Calculated properties

## Ir self-diffusion along the coincidence interface of Ir(111) with Ti(0001), 16:13 coincidence cell, rotation angle 13.9°, Ti strained by 2.7% and 2.7%
GGA-PBEsol results
remark: the same calculation in r2SCAN missed its lab check; an idealized interface; metastable, as the host can rebuild around the defect; the interface's composition is only metastable; a lower structure of the clean boundary exists
Em^vac along [-101] for Ir: 1.96 eV
Em^vac along [1-21] for Ir: 1.96 eV
energy barrier for migration of iridium self-interstitials parallel to [-101]: 0.98 eV
energy barrier for migration of iridium self-interstitials parallel to [1-21]: 0.98 eV

## Ir self-diffusion along the Σ5 (001) twist grain boundary in fcc Ir
RPBE results
remark: the same calculation in r2SCAN missed its lab check
Em^vac along [310] for Ir: 0.99 eV
Em^vac along [-130] for Ir: 0.99 eV

## Ir self-diffusion along the coincidence interface of Ir(111) with N-terminated TiN(111), 16:13 lattice match, 13.9° rotation, strains of 0.8% and 0.8% in TiN
GGA-PBEsol results
remark: the same calculation in r2SCAN missed its lab check; an idealized interface
Em^vac along [-101] for Ir: 1.96 eV
Em^vac along [1-21] for Ir: 1.96 eV
energy barrier for migration of iridium self-interstitials parallel to [-101]: 1.84 eV
energy barrier for migration of iridium self-interstitials parallel to [1-21]: 1.84 eV